Calculated properties

1. Si3Ge (P-4m2) with a substitutional Ga concentration of 3.8×10²⁰/cm³ (1.04% of Si lattice sites), ordered alloy, periodic array of neutral dopants, site beside 2 Si and 2 Ge, at the undoped r2SCAN lattice, site symmetry mm2, no spin-orbit coupling: DFT-r2SCAN (remark: not checked against measurements; another form is close in energy, and other methods may prefer it) dopant scattering potential for holes (rms matrix element times cell volume, between states 0.49 Å⁻¹ apart and 0.25 eV from the band edge) 59 eV Å³
2. SiGe (F-43m) with Tl on 3.12% of the Si sites (7.3×10²⁰ cm⁻³), ordered alloy, periodic array of neutral dopants, at the undoped r2SCAN lattice, no spin-orbit coupling: DFT-r2SCAN (remark: not checked against measurements) dopant scattering potential for holes (rms matrix element times cell volume, between states 0.57 Å⁻¹ apart and 0.34 eV from the band edge) 140 eV Å³
3. 4H-SiC (P63mc) with Ga on 2.78% of the Si sites (1.3×10²¹ cm⁻³), periodic array of neutral dopants, site beside 4 C (hexagonal), at the undoped r2SCAN lattice, site symmetry 3m, no spin-orbit coupling: TASK on r2SCAN geometries (remark: not checked against measurements; another form is close in energy, and other methods may prefer it) dopant scattering potential for holes (rms matrix element times cell volume, between states 0.79 Å⁻¹ apart and 0.27 eV from the band edge) 94 eV Å³
4. 3C-SiC (F-43m) at a substitutional In doping level of 4.5×10²⁰/cm³ (0.926% of C sites), periodic charge-neutral doping, pristine r2SCAN lattice constants, SOC not included: LAK on r2SCAN geometries (remark: not checked against measurements) dopant scattering potential for holes (rms matrix element times cell volume, between states 0.48 Å⁻¹ apart and 0.05 eV from the band edge) 74 eV Å³
5. Si3Ge (P-4m2) with a substitutional Al concentration of 1.9×10²⁰/cm³ (1.56% of Ge lattice sites), ordered alloy supercell, periodic charge-neutral doping, pristine r2SCAN lattice constants, SOC not included: DFT-r2SCAN (remark: not checked against measurements) dopant scattering potential for holes (rms matrix element times cell volume, between states 0.40 Å⁻¹ apart and 0.08 eV from the band edge) 200 eV Å³
6. InP:Cd (F-43m, N_Cd = 3.1×10²⁰ cm⁻³, 1.56% of In sites), periodically arranged neutral impurities, cell dimensions from r2SCAN+rVV10 for the undoped crystal, no spin-orbit interaction: TASK on r2SCAN geometries (remark: not checked against measurements) dopant scattering potential for holes (rms matrix element times cell volume, between states 0.46 Å⁻¹ apart and 0.16 eV from the band edge) 48 eV Å³
7. Si (Fd-3m) with B on 0.781% of the Si sites (3.9×10²⁰ cm⁻³), periodic array of neutral dopants, at the undoped r2SCAN lattice, no spin-orbit coupling: LAK on r2SCAN geometries (remark: not checked against measurements) dopant scattering potential for holes (rms matrix element times cell volume, between states 0.50 Å⁻¹ apart and 0.23 eV from the band edge) 18 eV Å³
8. GaAs (F-43m) with Si on 3.12% of the As sites (6.9×10²⁰ cm⁻³), periodic array of neutral dopants, at the undoped r2SCAN lattice, no spin-orbit coupling: LAK on r2SCAN geometries (remark: not checked against measurements) dopant scattering potential for holes (rms matrix element times cell volume, between states 0.55 Å⁻¹ apart and 0.27 eV from the band edge) 61 eV Å³
9. Si3Ge:B (P-4m2, 12.5% of Ge sites, [B] = 1.5×10²¹ cm⁻³), ordered alloy supercell, periodic charge-neutral doping, pristine r2SCAN lattice constants, SOC not included: TASK on r2SCAN geometries (remark: not checked against measurements) dopant scattering potential for holes (rms matrix element times cell volume, between states 0.81 Å⁻¹ apart and 0.34 eV from the band edge) 24 eV Å³
10. InAs:Be (F-43m, N_Be = 5.6×10²⁰ cm⁻³, 3.12% of In sites), periodically arranged neutral impurities, cell dimensions from r2SCAN+rVV10 for the undoped crystal, no spin-orbit interaction: HSE06 on r2SCAN geometries (remark: not checked against measurements) dopant scattering potential for holes (rms matrix element times cell volume, between states 0.52 Å⁻¹ apart and 0.24 eV from the band edge) 39 eV Å³
11. Si3Ge (P-4m2) with B on 2.08% of the Si sites (7.5×10²⁰ cm⁻³), ordered alloy, periodic array of neutral dopants, site beside 4 Si, at the undoped r2SCAN lattice, site symmetry -42m, no spin-orbit coupling: DFT-r2SCAN (remark: not checked against measurements; another form is close in energy, and other methods may prefer it) dopant scattering potential for holes (rms matrix element times cell volume, between states 0.57 Å⁻¹ apart and 0.32 eV from the band edge) 34 eV Å³
12. 0.463 at.% Al-substituted Ge (Fd-3m, impurity density 2.0×10²⁰ cm⁻³), periodic dopants in the neutral charge state, undoped r2SCAN lattice vectors, spin-orbit effects omitted, bottom of the conduction band taken at L: TASK on r2SCAN geometries (remark: not checked against measurements) dopant scattering potential for holes (rms matrix element times cell volume, between states 0.37 Å⁻¹ apart and 0.16 eV from the band edge) 66 eV Å³
13. GaAs (F-43m) with Mg on 3.12% of the Ga sites (6.9×10²⁰ cm⁻³), periodic array of neutral dopants, at the undoped r2SCAN lattice, no spin-orbit coupling: LAK on r2SCAN geometries (remark: not checked against measurements) dopant scattering potential for holes (rms matrix element times cell volume, between states 0.55 Å⁻¹ apart and 0.27 eV from the band edge) 41 eV Å³
14. hexagonal GaN (P63mc) in which Zn substitutes for 1.39% of the Ga (dopant concentration 6.1×10²⁰ cm⁻³), periodic charge-neutral doping, pristine r2SCAN lattice constants, SOC not included: TASK on r2SCAN geometries (remark: not checked against measurements) dopant scattering potential for holes (rms matrix element times cell volume, between states 0.40 Å⁻¹ apart and 0.08 eV from the band edge) 76 eV Å³
15. F-43m SiGe with [B_Si] = 1.5×10²¹ cm⁻³ (6.25% of Si sites), ordered alloy supercell, periodic charge-neutral doping, pristine r2SCAN lattice constants, SOC not included: DFT-r2SCAN (remark: not checked against measurements) dopant scattering potential for holes (rms matrix element times cell volume, between states 0.80 Å⁻¹ apart and 0.36 eV from the band edge) 3 eV Å³
16. GaAs:Ge (F-43m, N_Ge = 8.1×10²⁰ cm⁻³, 3.7% of As sites), periodic charge-neutral doping, pristine r2SCAN lattice constants, SOC not included: LAK on r2SCAN geometries (remark: not checked against measurements) dopant scattering potential for holes (rms matrix element times cell volume, between states 0.64 Å⁻¹ apart and 0.34 eV from the band edge) 56 eV Å³
17. 2H-WS2 (P63/mmc) with Nb on 2% of the W sites (3.7×10²⁰ cm⁻³), bulk layered crystal, periodic array of neutral dopants, at the undoped r2SCAN+rVV10 lattice, no spin-orbit coupling: TASK on r2SCAN+rVV10 geometries (remark: not checked against measurements) dopant scattering potential for holes (rms matrix element times cell volume, between states 0.46 Å⁻¹ apart and 0.34 eV from the band edge) 120 eV Å³
18. SiGe:Al (F-43m, N_Al = 2.2×10²⁰ cm⁻³, 0.926% of Ge sites), ordered alloy supercell, periodic charge-neutral doping, pristine r2SCAN lattice constants, SOC not included: DFT-r2SCAN (remark: not checked against measurements) dopant scattering potential for holes (rms matrix element times cell volume, between states 0.38 Å⁻¹ apart and 0.14 eV from the band edge) 84 eV Å³
19. InP (F-43m) with C on 3.7% of the P sites (7.3×10²⁰ cm⁻³), periodic array of neutral dopants, at the undoped r2SCAN+rVV10 lattice, no spin-orbit coupling: LAK on r2SCAN geometries (remark: not checked against measurements) dopant scattering potential for holes (rms matrix element times cell volume, between states 0.62 Å⁻¹ apart and 0.28 eV from the band edge) 7 eV Å³
20. F-43m GaAs with [C_As] = 1.4×10²¹ cm⁻³ (6.25% of As sites), periodic charge-neutral doping, pristine r2SCAN lattice constants, SOC not included: TASK on r2SCAN geometries (remark: not checked against measurements) dopant scattering potential for holes (rms matrix element times cell volume, between states 0.78 Å⁻¹ apart and 0.29 eV from the band edge) 45 eV Å³
21. SiGe (F-43m) with B on 1.56% of the Si sites (3.7×10²⁰ cm⁻³), ordered alloy, periodic array of neutral dopants, at the undoped r2SCAN lattice, no spin-orbit coupling: DFT-r2SCAN (remark: not checked against measurements) dopant scattering potential for holes (rms matrix element times cell volume, between states 0.49 Å⁻¹ apart and 0.26 eV from the band edge) 22 eV Å³
22. crystalline germanium (Fd-3m) doped to 1.4×10²¹ cm⁻³ with substitutional thallium (3.12 atomic percent), periodic dopants in the neutral charge state, undoped r2SCAN lattice vectors, spin-orbit effects omitted, bottom of the conduction band taken at L: LAK on r2SCAN geometries (remark: not checked against measurements) dopant scattering potential for holes (rms matrix element times cell volume, between states 0.78 Å⁻¹ apart and 0.40 eV from the band edge) 160 eV Å³
23. 1.56 at.% Al-substituted Si (Fd-3m, impurity density 7.7×10²⁰ cm⁻³), periodic charge-neutral doping, pristine r2SCAN lattice constants, SOC not included: TASK on r2SCAN geometries (remark: not checked against measurements) dopant scattering potential for holes (rms matrix element times cell volume, between states 0.58 Å⁻¹ apart and 0.29 eV from the band edge) 82 eV Å³
24. Si3Ge (P-4m2) with Ga on 3.12% of the Ge sites (3.8×10²⁰ cm⁻³), ordered alloy, periodic array of neutral dopants, at the undoped r2SCAN lattice, no spin-orbit coupling: DFT-r2SCAN (remark: not checked against measurements) dopant scattering potential for holes (rms matrix element times cell volume, between states 0.49 Å⁻¹ apart and 0.25 eV from the band edge) 30 eV Å³